HSE gives Cd on Ge's site in amorphous GeO2 (mean over sites) (remark: this method missed its lab check; a learned potential made the glass) a vertical level above valence band (charge -1 to 0) of 0.93 eV and a vertical level below conduction band (charge -1 to 0) of 4.31 eV. r²SCAN gives Ga2AlN3 [Imm2] a largest Pockels coefficient of 0.21 pm/V, a largest n3r of 2.39 pm/V and a largest n3r over the permittivity along the field of 0.26 pm/V. r²SCAN predicts that orthorhombic VCr₂Ir₃ [Cmmm] has a Neel temperature of 773 K, a mean field temperature of 1120 K, a Curie Weiss temperature of -521 K, a magnon bandwidth of 303 meV, a fastest magnon speed of 92 km/s and a slowest magnon speed of 53 km/s. r²SCAN predicts that tetragonal cesium hexafluoroosmate(IV) [I4/mmm] has a field gradient Vzz (Os) of 37.7 ×10²¹ V/m² and a field gradient's asymmetry (Os) of 0.00. r²SCAN gives monoclinic Zr(PO₄)F [C2/c] a rms displacement along one axis at 0 K (Zr) of 0.036 Å, a rms displacement along one axis at 0 K (P) of 0.041 Å, a rms displacement along one axis at 0 K (O) of 0.062 Å and a rms displacement along one axis at 0 K (F) of 0.064 Å. r²SCAN+U+rVV10 gives PbFeBrCl4 [P-1] a distance to the next valence band of its spin of 0.03 eV. r²SCAN predicts that tetragonal BaRhPtSn₂ [P4/nmm] has a field gradient Vzz (Rh) of 1.47 ×10²¹ V/m². r²SCAN predicts that orthorhombic HfAu₂Zn₈ [Immm] has a field gradient's asymmetry (Hf) of 0.44, a field gradient Vzz (Au) of -13.1 ×10²¹ V/m² and a field gradient's asymmetry (Au) of 0.08. r²SCAN+rVV10 with HSE06 band edges gives the PtTe/BiOI monolayer contact (remark: this method failed a lab check: a barrier's change between two contacts, against spectra) an electron barrier of -0.123 eV. r²SCAN+SOC gives holes in the valence band of rhombohedral CdAl₄As₄S [R3m] a highest power factor over relaxation time (600 K) of 16 ×10¹⁰ W/(m K² s) and a highest power factor over relaxation time (900 K) of 33 ×10¹⁰ W/(m K² s). r²SCAN+rVV10 predicts that cubic SiGe (110) covered by tetragonal CuGaSe₂ (110) has an interface dipole of -0.18 eV. r²SCAN+SOC predicts that monoclinic FeCo₅ [C2/m] has a magnetic anisotropy constant of 0.056 MJ/m³ and a magnetic anisotropy energy of 0.0039 meV per magnetic atom. r²SCAN+rVV10 predicts that orthorhombic Sc₂S₃ (001) covered by cubic C (110) has a work of separation of 0.94 J/m² and an interface dipole of 0.81 eV. r²SCAN predicts that rhombohedral Be₂(BO₃)F [R3̄c] (at 300 K) has a four phonon percent of heat carrying phonons scattering of 15 and a tunnelling percent of conductivity of 4. r²SCAN gives orthorhombic TiZn [Pmma] a Curie Weiss temperature of 353 K. r²SCAN+rVV10 with HSE06 band edges gives P63/mmc CaIn2P2(0001) on Fd-3m Ge(111) (remark: this method missed its lab check) a valence offset (film less substrate) of -0.26 eV and a conduction offset (film less substrate) of 0.21 eV. r²SCAN predicts that Ba6Ag2O [Pc] has a formation energy of -0.70 eV/atom. r²SCAN+rVV10 gives triclinic Tl₆MoBr₁₂ [P1̄] an electrons per atom (filled shells, Tl 6p) of 0.9 and a band centre from the Fermi level (filled shells, Mo 4d) of -3.19 eV. r²SCAN+SOC predicts that hexagonal LaCo₃Ge₂ [P6₃/mmc] has a magnetic anisotropy constant of -0.58 MJ/m³ and a magnetic anisotropy energy of -0.12 meV per magnetic atom. r²SCAN+SOC gives Na2TlMnF8 [C2/m] an orbital moments (spins along [1 0 −0.70], Mn) of -0.023 μB and an orbital moments (spins along [0.64 0 1], Mn) of -0.012 μB. r²SCAN gives La2Ni3AuSb4 [P-4m2] a field gradient Vzz (Au) of -5.57 ×10²¹ V/m² and a field gradient's asymmetry (Au) of 0.00. r²SCAN+SOC gives tetragonal WMo₂O₆ [P4₂/mnm] an orbital moments (spins along c, Mo) of -0.065 μB and an orbital moments (spins along a, Mo) of -0.065 μB. r²SCAN+SOC gives monoclinic Cr₂HfS₄ [C2/m] a magnetic anisotropy constant of 0.22 MJ/m³, a magnetic anisotropy energy of 0.087 meV per magnetic atom, a magnetic anisotropy field of 0.82 T, a magnetic hardness parameter of 0.79 and a bound on the energy product of 87 kJ/m³. r²SCAN with HSE06 band edges predicts that a vanadium-on-Ta substitution in wolframite-type gallium tantalate (in the growth that favours it most) (remark: further charges may be stable) has a formation energy with Fermi level at valence band top (charge +4) of -2.22 eV, a formation energy with Fermi level at valence band top (charge +3) of -1.76 eV, a formation energy with Fermi level at valence band top (charge +2) of -1.09 eV, a formation energy with Fermi level at valence band top (charge +1) of -0.36 eV and a formation energy with Fermi level at valence band top (charge 0) of 0.58 eV. r²SCAN+rVV10 and r²SCAN predicts that trigonal Mg₅Te₄Se [P3m1] has an electron Frohlich coupling of 0.826, an electron polaron binding of 30 meV and an electron polaron mass of 0.44 m_e. r²SCAN predicts that Os-189 Mossbauer data on hexagonal ZrOsP [P6̄2m] has a quadrupole coupling (Os) of -0.80 mm/s, a field gradient Vzz (Os) of -1.12 ×10²¹ V/m² and a field gradient's asymmetry (Os) of 0.29. r²SCAN with HSE06 band edges predicts that N on O's site in La2TiO5 [Pnma] (site 4c at 0.26 0.25 0.38, in the growth that favours it most) has a formation energy with Fermi level in mid gap of 1.35 eV. r²SCAN+rVV10 predicts that Au-197 Mossbauer data on triclinic C₁₅H₁₉AuClN₃O [P1̄] has a quadrupole splitting (Au) of -6.97 mm/s, a field gradient Vzz (Au) of -65.7 ×10²¹ V/m² and a field gradient's asymmetry (Au) of 0.01. r²SCAN predicts that Nb2Mn3Ru [C2] has a nearest neighbours (Mn–Mn) of 2.43 Å, a nearest neighbours (Mn–Ru) of 2.51 Å and a nearest neighbours (Nb–Ru) of 2.83 Å. r²SCAN+U+rVV10 shifted to the HSE06 gap predicts that monoclinic K₄Ti₄OBr₁₂ [C2/m] has a refractive index at 589 nm of 2.16 and a direct absorption at 589 nm of 30 per μm. r²SCAN predicts that orthorhombic Rb₂MnCrS₄ [Fddd] has a Neel temperature of 19 K, a mean field temperature of 231 K, a Curie Weiss temperature of -54 K and a magnon bandwidth of 60 meV. r²SCAN predicts that tetragonal Ca₅PdPt₂ [I4/mcm] has a field gradient Vzz (Pt) of -19.6 ×10²¹ V/m² and a field gradient's asymmetry (Pt) of 0.07.